First-principles data

With rev-vdW-DF2, we obtain for the band of the Si-O stretch of OH bonded to Hf and Si (one mode per cell) at the reacting site after the step O-Hf(OMe)3* + H2O → O-Hf(OH)(OMe)2* + MeOH (earlier: Hf(OMe)4 monomer binds at O-H and loses OMe as MeOH) on hydroxylated (101) face of α-cristobalite SiO2 with 4.9 OH nm⁻² present as single silanols (A_cell = 1.6 nm²) (remark: the product may have lower forms) an average length of the stretching bonds of 1.680 Å.
Calculations on the band of the antisymmetric Si-C stretch of CH3 bonded to Si (mixed with the rock of CH3 bonded to Si; 2 modes per cell) at the reacting site after the step N-H* + SiMe3Cl → N-SiMe3* + HCl on β-Si3N4(0001) with 6.0 NH2 and 6.0 NH per nm² (1.5 nm² cell) with DFT-PBEsol (remark: the product may have lower forms) yield an average length of the stretching bonds of 1.878 Å.
With r²SCAN+rVV10, we obtain for the band of the Si-O stretch of OH bonded to Si (mixed with the bend of OH bonded to Si; motion of the slab's own bonds; the lower in wavenumber of 2 such; one mode per cell) at the reacting site after the step H2O(g) → OH* + H* (at the two atoms of one dimer (bare Si and bare Ge)) on (001) face of silicon (2×1 structure, rest of the surface covered with H) (A_cell = 2.4 nm²) (remark: the product may have lower forms) an average length of the stretching bonds of 1.659 Å, a Cartesian force constant of the bonded pair projected onto the bond axis of 24.4 eV/Å² and a relative contribution of the named vibration to the band of 45 %.